With HSE06 on r2SCAN+rVV10 geometries, we obtain for ZrO2:Sr (Pca2₁, 6.25% cation-site substitution, 3.12% of O sites vacant for charge balance) ((111) epitaxial film, biaxial strain of -2%, alloy modelled by one Zr30Sr2O62 SQS, spatially uniform switching via a tetragonal structure) (remark: not checked against measurements; the tetragonal structure is distorted; the reversed state isn't stable) a barrier to reach the tetragonal phase of 15.8 meV per formula unit. Calculations on vacancy-compensated 12.5 cation% Al-doped ZrO2 in the polar Pca21 structure (3.12% of O sites vacant, layer-by-layer dopant filling of adjoining cation planes stacked along a) (stress: 0, cell: Zr28Al4O62, polarization switching: homogeneous, path: via tetragonal) with r2SCAN+rVV10 (remark: not checked against measurements; the polar phase is strongly distorted; the reversed state isn't stable) yield a barrier to reach the tetragonal phase of 0.7 meV per formula unit.